Compound	Space group	Method	Result
Sc2ZrRh	Imm2	DFT (r2SCAN)	CIELAB lightness 78; redness (a*) -1; b* coordinate in CIELAB colour space 6; colour coordinate C* (CIELAB) 6
NaAg(BF4)2	R-3	r²SCAN+SOC	spin splitting of the valence band 0.00 meV; k-linear spin-splitting coefficient of the valence band 0.00 eV Å; magnitude of the conduction-band spin splitting 0.00 meV; conduction-band spin-splitting coefficient α 0.00 eV Å
C12H8Br2CoN4	P-1	r²SCAN+rVV10	single-crystal elastic constant C45 -0.6 GPa; single-crystal elastic constant C46 -0.9 GPa; single-crystal elastic constant C56 -0.4 GPa
Pd3Bi2Se	C2/c	DFT (r2SCAN)	mean atoms-in-molecules (AIM) basin volume for Pd 18.4 Å³; mean atoms-in-molecules (AIM) basin volume for Bi 23.7 Å³; mean atoms-in-molecules (AIM) basin volume for Se 19.7 Å³